Simulation summary

## gaseous Mo(CO)5(N2)
PBE0-D3(BJ) results
shortest Mo-C distance, centre to ligand: 1.993 Å
upper end of the range of central Mo to ligand C distances: 2.049 Å
r(Mo-N) between the central atom and the ligand: 2.138 Å
IAO charge on the central Mo: 0.22 e
QTAIM charge on the central Mo: 1.34 e

## gaseous Mo(EtCp)(CO)⁻, triplet, anion of: carbonyl(ethylcyclopentadienyl)molybdenum
ωB97X-D3(BJ) results
remark: a ground state's spin is unsure
shortest centre–ligand Mo–C bond distance: 1.896 Å
max. central atom-ligand distance d(Mo-C): 2.408 Å
C-Mo-EtCp angle: 125 degrees

## gaseous MoCpH, name: (cyclopentadienyl)hydridomolybdenum
ωB97X-D3(BJ) results
remark: a ground state's spin is unsure
shortest centre–ligand Mo–C bond distance: 2.124 Å
max. central atom-ligand distance d(Mo-C): 2.323 Å
molybdenum–hydrogen distance (centre to ligand): 1.815 Å
Cp–Mo–H bond angle: 159 °

## gaseous Mo(EtCp)2⁺, quartet, cation of: bis(ethylcyclopentadienyl)molybdenum
ωB97X-D3(BJ) results
shortest centre–ligand Mo–C bond distance: 2.314 Å
max. central atom-ligand distance d(Mo-C): 2.340 Å
EtCp-Mo-EtCp angle: 175 degrees

## gaseous Mo(PhEt)(CO)3⁺, doublet, cation of: tricarbonyl(ethylbenzene)molybdenum
ωB97X-D3(BJ) results
shortest centre–ligand Mo–C bond distance: 2.026 Å
max. central atom-ligand distance d(Mo-C): 2.407 Å
minimum C-Mo-C angle: 83 °
largest angle subtended at Mo by two C atoms: 96 °
smallest C-Mo-PhEt angle: 121 degrees
largest C-Mo-PhEt angle: 129 degrees

## gaseous MoCp2Me2⁺, doublet, cation of: bis(cyclopentadienyl)dimethylmolybdenum
ωB97X-D3(BJ) results
shortest centre–ligand Mo–C bond distance: 2.186 Å
max. central atom-ligand distance d(Mo-C): 2.343 Å
C–Mo–C valence angle: 82 °
minimum carbon–molybdenum–cyclopentadienyl angle: 105 °
widest angle at molybdenum between carbon and a cyclopentadienyl ring centroid: 106 °
angle at Mo between the Cp ring centers: 139 °

## gaseous Mo(C2H4)(CO)5, name: pentacarbonyl(ethylene)molybdenum
ωB97X-D3(BJ) results
shortest centre–ligand Mo–C bond distance: 2.011 Å
max. central atom-ligand distance d(Mo-C): 2.399 Å
minimum C-Mo-C angle: 86 °
largest angle subtended at Mo by two C atoms: 177 °
smallest C-Mo-C2H4 angle: 89 degrees
largest C-Mo-C2H4 angle: 180 degrees

## gaseous Mo(CO)4(OH2)⁺, doublet, cation of: aquatetracarbonylmolybdenum
ωB97X-D3(BJ) results
shortest centre–ligand Mo–C bond distance: 2.004 Å
max. central atom-ligand distance d(Mo-C): 2.074 Å
molybdenum–oxygen distance (centre to ligand): 2.197 Å
minimum C-Mo-C angle: 86 °
largest angle subtended at Mo by two C atoms: 179 °
smallest C–Mo–O bond angle: 91 °

## gaseous Mo(iPrCp)2H2, name: dihydridobis(isopropylcyclopentadienyl)molybdenum
ωB97X-D3(BJ) results
shortest centre–ligand Mo–C bond distance: 2.223 Å
max. central atom-ligand distance d(Mo-C): 2.332 Å
shortest centre–ligand Mo–H bond distance: 1.664 Å
max. central atom-ligand distance d(Mo-H): 1.674 Å
H–Mo–H valence angle: 76 °
H-Mo-iPrCp angle: 101 degrees

## gaseous Mo(C2H4)(CO)2⁺, doublet, cation of: dicarbonyl(ethylene)molybdenum
ωB97X-D3(BJ) results
remark: a ground state's spin is unsure
shortest centre–ligand Mo–C bond distance: 1.983 Å
max. central atom-ligand distance d(Mo-C): 2.184 Å
C–Mo–C valence angle: 93 °
C-Mo-C2H4 angle: 94 degrees

## gaseous MoMe(CO)⁻, quintet, anion of: carbonyl(methyl)molybdenum
ωB97X-D3(BJ) results
remark: a ground state's spin is unsure
shortest centre–ligand Mo–C bond distance: 1.988 Å
max. central atom-ligand distance d(Mo-C): 2.291 Å
C–Mo–C valence angle: 175 °

## gaseous MoCpMe2⁻, triplet, anion of: (cyclopentadienyl)dimethylmolybdenum
ωB97X-D3(BJ) results
remark: a ground state's spin is unsure
shortest centre–ligand Mo–C bond distance: 2.201 Å
max. central atom-ligand distance d(Mo-C): 2.402 Å
C–Mo–C valence angle: 90 °
minimum carbon–molybdenum–cyclopentadienyl angle: 134 °
widest angle at molybdenum between carbon and a cyclopentadienyl ring centroid: 136 °

## gaseous Mo(CO)4(PF3)⁺, doublet, cation of: tetracarbonyl(trifluorophosphine)molybdenum
ωB97X-D3(BJ) results
shortest centre–ligand Mo–C bond distance: 2.010 Å
max. central atom-ligand distance d(Mo-C): 2.124 Å
distance between the molybdenum and phosphorus atoms: 2.406 Å
minimum C-Mo-C angle: 85 °
largest angle subtended at Mo by two C atoms: 179 °
smallest C–Mo–P bond angle: 85 °

## gaseous Mo(CO)4(NMe3)⁺, doublet, rearranged, cation of: tetracarbonyl(trimethylamine)molybdenum
ωB97X-D3(BJ) results
minimum internuclear distance r_min(Mo–C): 2.030 Å
distance between the molybdenum and nitrogen atoms: 2.219 Å

## gaseous Mo(allyl)2⁺, quartet, cation of: bis(allyl)molybdenum
ωB97X-D3(BJ) results
shortest centre–ligand Mo–C bond distance: 2.172 Å
max. central atom-ligand distance d(Mo-C): 2.334 Å
allyl-Mo-allyl angle: 153 degrees

## gaseous Mo(MeCp)(CO)2(NO)
PBE0-D3(BJ) results
shortest Mo-C distance, centre to ligand: 1.977 Å
upper end of the range of central Mo to ligand C distances: 2.391 Å
r(Mo-N) between the central atom and the ligand: 1.800 Å
IAO charge on the central Mo: 0.60 e
QTAIM charge on the central Mo: 1.43 e